First-principles data

| compound | space group | case | method | remark | result |
|---|---|---|---|---|---|
| LiSrSb | Pnma | (010) surface, 9.5 Å film | PBE0@PBE | - | computed band gap 2.3 eV |
| Hf₄CN₃ | R-3m | (11-20) facet, 4.8 Å film | PBEsol | - | work function 3.6 eV |
| CdMgZn₄O₆ | R3 | - | HSE06@PBE | - | computed band gap 2.6 eV |
| ScNbS₂Se₂ | P3m1 | substitutional Cl on the Se site (Cl_Se) (next to 3 Sc), 12.5% Cl | PBE+D3(BJ) | doubtful | lattice constant a 3.449 Å; lattice constant c 11.79 Å; mean distance from the doped site to its 3 nearest neighbours 2.600 Å |